Computed values

PBEsol+D3 predicts that Ba$_2$SOCl$_2$ [C2] (remark: doubtful) has a hole effective mass m$_h$* harmonically averaged over directions of 2.659 m_e. DFT-r2SCAN gives AgGa$_3$AsPSe$_2$ [P2] (P2 order) a hole effective mass m$_h$* harmonically averaged over directions of 0.226 m_e and an energy difference ΔE with respect to the Pmm2 ordered configuration of -1.676 meV atom⁻¹. LAK gives K$_4$Au$_2$PBi [Amm2] (+2% uniaxial strain along [100], other dimensions held) (remark: doubtful) a hole effective mass m$_h$* harmonically averaged over directions of 1.251 m_e. HSE06+D3 predicts that fcc Ar [Fm-3m] (at 3 GPa) (remark: doubtful) has a hole effective mass m$_h$* harmonically averaged over directions of 1.759 m_e.